Computed values

We ran DFT (PBE) on Fe_{Ni} in VNiSi (F4̄3m) (25% Fe doping) (remark: doubtful) and found that its electronic density of states near the Fermi level (within about 0.4 eV) is 0.667 states/eV per atom and its spin polarisation near the Fermi level is 40.27 %. When ordered Zr₀.₅Ti₀.₅Si₀.₇₅Ge₀.₂₅ (P1) is calculated with DFT (PBEsol), the electronic density of states near the Fermi level (within about 0.4 eV) is 0.406 states/eV per atom. We ran PET-OMat-S (machine-learned potential) on the (101̄0) surface of CaGa₂ (P6₃/mmc) (15.7 Å slab) and found that its γ_surf is 1.15 J m⁻². When cubic Cs3AlF6 (Fm-3m) is calculated with r²SCAN+rVV10, the formation enthalpy is -3.47 eV/atom. When RuPt₃Ni₂ (C2/m) is calculated with SevenNet-0 (machine-learned potential), the formation enthalpy is 0.01 eV/atom. When B_{C} (site 3 of 3) in Si₄C₃Ge (Pm) (16.7% B doping) is calculated with GFN1-xTB (tight binding), the electronic density of states near the Fermi level (within about 0.4 eV) is 0.134 states/eV per atom. We ran PET-OMat-S (machine-learned potential) on In4AlP5 (R3m) and found that its G_Hill is 33.45 GPa, its Young's modulus E in the Hill approximation is 85.08 GPa, its elastic stiffness coefficient c11 is 112.3 GPa, its elastic stiffness coefficient c12 is 40.09 GPa, its elastic stiffness coefficient c13 is 32.34 GPa and its elastic stiffness coefficient c33 is 125.0 GPa. We ran optB88-vdW on ordered Hf₀.₇₅Ti₀.₂₅C (Cmmm) and found that its electronic density of states near the Fermi level (within about 0.4 eV) is 0.151 states/eV per atom. When the (100) surface of ordered InTe₀.₅S₀.₅ (Pmn2₁) (4.2 Å slab) is calculated with HSE06 hybrid DFT, the CBM depth below vacuum is 4.09 eV. We ran HSE06 hybrid DFT on the (010) surface of BaPSe₃ (P2₁/c) (8.1 Å slab) (remark: doubtful: the step to a band edge, which was taken from another method's bands, may not hold here) and found that its calculated energy gap is 0.30 eV. We ran WC on the (001) surface of PtSn₄ (Ccce) (13.1 Å slab) and found that its electronic density of states near the Fermi level (within about 0.2 eV) is 0.488 states/eV per atom. When Nᵢ⁰ in zinc-blende GaN (F4̄3m) (32-atom simulation cell) is calculated with WC, the net magnetic moment of the simulation cell (spin only) is 1 Bohr magnetons and the maximum spin magnetic moment on a single atom is 0.386 Bohr magnetons. We ran rVV10 on Sn_{Sc} in Ge₂Sc₂Te₅ (P3̄m1) (1 of 8 replaced) and found that its a is 4.248 Å, its unit-cell edge length c is 17.27 Å, its average of the 6 shortest interatomic distances from the doping site is 3.157 Å and its relative change in mean atomic volume is 0.827 %. When PdNiGeSi (Pmm2) is calculated with MACE-MPA-0 (machine-learned potential), the volume per atom is 13.8 Å³/atom. When a (101) film of PdZn (about 9 Å thick, with Mg for the outermost Zn) is calculated with r2SCAN meta-GGA, the electronic density of states near the Fermi level (within about 0.2 eV) is 0.306 states/eV per atom. We ran revPBE on Pb_{Ga} in cubic GaAs (1 of 16 replaced) (remark: doubtful: it includes the strain energy of another functional's geometry) and found that its ΔE_sub is 1.61 eV. We ran PBE+D4 on GaAl₅As₆ (C2/m) and found that its electronic density of states near the Fermi level (within about 0.4 eV) is 0.277 states/eV per atom. We ran DFT (PBE) on the (100) surface of YNiSi₃ (Cmmm) (3.9 Å slab) (remark: doubtful: it includes the strain energy of another functional's geometry) and found that its γ_surf is 1.49 J m⁻². When Va_{Al}⁰ (next to 4 Ag and 8 Al) in AlAg (P4/mmm) (24-atom supercell, Ag-rich conditions) is calculated with r2SCAN meta-GGA (remark: doubtful), the formation energy is 0.65 eV. When the (110) surface of TiTaRu₂ (P4/mmm) (6.5 Å slab) is calculated with DFT (PBE) (remark: doubtful: it includes the strain energy of another functional's geometry), the γ_surf is 2.27 J m⁻². We ran DFT (PBE) on Sr₂ScNbO₆ (I4/m) and found that its a is 5.705 Å and its unit-cell edge length c is 8.208 Å. We ran PET-OMat-S (machine-learned potential) on Y2AlSnSi2 (C2/m) and found that its G_Hill is 41.95 GPa and its Young's modulus E in the Hill approximation is 106.0 GPa. When a nanosheet of Al₂Ga₄Se₃S₃ is calculated with RPBE (remark: doubtful), the IP is 5.89 eV. We ran DFT-LDA on a neutral Cu vacancy in NiAs-type SnCu (P63/mmc) (32-atom cell) and found that its electronic density of states near the Fermi level (within about 0.4 eV) is 0.319 states/eV per atom.